[DFT (LDA)] MoTa3S5Se3 (space group Cm) (remark: doubtful): DOS near E_F (about ±0.4 eV) = 0.550 states/eV per atom
[DFT-PBE] barium strontium ruthenium oxide (BaSr2Ru3O9) (space group Cmmm), ε_biax = -4.5% in the (100) plane, all other strains zero: DOS near E_F (about ±0.4 eV) = 0.605 states/eV per atom, spin polarization near E_F = -0.28 %, E(ε) − E(0) = 68.57 meV atom⁻¹, mean biaxial stress (tension positive) = -20.90 GPa
[DFT (LDA)] rhenium ditelluride (space group Pa-3) (remark: doubtful): DOS near E_F (about ±0.4 eV) = 1.024 states/eV per atom
[DFT-PBE] titanium niobium chromium nitride (Ti2Nb3CrN6) (space group P3m1): DOS near E_F (about ±0.4 eV) = 0.422 states/eV per atom, spin polarization near E_F = -2.20 %, maximum atom-resolved spin moment = 2.115 μ_B
[GFN1-xTB (tight binding)] niobium molybdenum sulfide (NbMo3S8) (space group Pmm2), under biaxial strain of -1.2% in the (010) plane (remark: doubtful: it relaxed to a cell whose proportions differ from the given one's by over 8%): DOS near E_F (about ±0.4 eV) = 0.304 states/eV per atom, E(ε) − E(0) = 2.519 meV atom⁻¹, mean biaxial stress (tension positive) = -2.196 GPa
[DFT-PBEsol] Ni2CuSn intermetallic (space group P3m1): DOS near E_F (about ±0.4 eV) = 0.594 states/eV per atom
[DFT-PBEsol] W2GeSi3 (space group Imma): DOS near E_F (about ±0.4 eV) = 0.173 states/eV per atom
[LDA (VWN)] MoPt2Si3 (space group Pmc21): DOS near E_F (about ±0.4 eV) = 0.212 states/eV per atom
[DFT-PBE] aluminum sulfide (Al3S4) (space group Fd-3m), +2.25% shear deformation between [001] and [110]: DOS near E_F (about ±0.4 eV) = 0.235 states/eV per atom
[DFT-PBEsol] LaNi2Zn intermetallic (space group P63/mmc), under biaxial strain of +2.4% in the (0001) plane: DOS near E_F (about ±0.4 eV) = 0.639 states/eV per atom, E(ε) − E(0) = 8.691 meV atom⁻¹, mean biaxial stress (tension positive) = 3.627 GPa
[revTPSS] Pb5Si3C4 (space group Pm): DOS near E_F (about ±0.4 eV) = 0.285 states/eV per atom
[GFN1-xTB (tight binding)] tantalum niobium sulfide (TaNb3S8) (space group P-6m2): DOS near E_F (about ±0.4 eV) = 0.902 states/eV per atom